| crystal | theory | elastic stiffness c33 [GPa] |
|---|---|---|
| bcc metallic lithium | AM05 | 14.4 |